Simulation summary

Calculations on Si substituting for B (SiB) in h-boron nitride (at the measured lattice, charge 0, spin 1/2, about C3v symmetry, nucleus: B with 3 N at 1.43 to 1.46 Å, 2.63 Å from the atom with the most spin, mean of 6 alike) with r2SCAN on HSE06 geometries (remark: in a test radical the isotropic part was over 25% off the all-electron value) yield an a_iso(¹¹B) of -1.31 MHz and a ¹¹B anisotropic hyperfine constant b (A∥ = a + 2b) of -0.73 MHz.